DFT results

| formula | symmetry | case | theory | result |
|---|---|---|---|---|
| Pb2TaRuO6 | R-3 | (11-20) surface, 5.6 Å film | DFT-r2SCAN | max. atomic spin moment ms 0.554 μ_B |
| Sc5Rh2Au | Fmmm | neutral Sc-on-Rh antisite, 32-atom cell | DFT-HSE06 | density of states N(E) averaged over approximately EF ± 0.4 eV 0.744 states/eV per atom |
| In9Ga3SbSe11 | Cm | close pair | r2SCAN+D4 | calculated width of the largest electronic gap close to EF 0.722 eV; calculated electronic gap between occupied and empty levels 0.722 eV |
| P3W2 | C2/m | arsenic incorporated on the phosphorus sublattice (site 1 of 3), 1 in 18 | DFT-HSE06 | density of states N(E) averaged over approximately EF ± 0.4 eV 0.245 states/eV per atom |
| Hg2Se3Zn | P3m1 | (11-20) surface, 8.4 Å film | DFT-r2SCAN | EA 4.53 eV |
| GePtSr | P2_13 | (001) surface, 6.6 Å film | MS1 | E_vac − EF 3.25 eV |
| F8SrY2 | P4/mmm | chlorine incorporated on the fluorine sublattice, 1 in 24 | DFT-r2SCAN | substitutional energy 2.55 eV |
| HfS2Se2Zr | C2/m | nanosheet, 2 layers | HSE03 | calculated smallest valence-to-conduction band gap at the same k-point 1.334 eV; mh* (harmonic average over directions) 0.232 m₀ |
| MoTa5W6 | Immm | neutral missing tungsten atom (next to 2 Mo and 6 Ta), 24-atom cell | DFT-PBEsol | density of states N(E) averaged over approximately EF ± 0.4 eV 0.737 states/eV per atom |
| IrLiO6Pb2 | R3 | bismuth incorporated on the lead sublattice (site 2 of 2), 1 in 8 | DFT-r2SCAN | unit-cell parameter a 5.593 angstrom; c-axis lattice parameter 13.92 angstrom; ⟨dNN⟩ (dopant site, 6-fold coordination) 2.347 angstrom; per-atom volume change ΔV/V0 0.088 % |
| CsS3Sn | - | (110) slab, about 7 Å thick, with O for the outermost S | TM | EA 2.47 eV |
| LuO2Sc | R-3m | sulfur incorporated on the oxygen sublattice, 3.12% S | DFT-r2SCAN | unit-cell parameter a 3.477 angstrom; c-axis lattice parameter 18.46 angstrom; ⟨dNN⟩ (dopant site, 4-fold coordination) 2.501 angstrom; per-atom volume change ΔV/V0 1.579 % |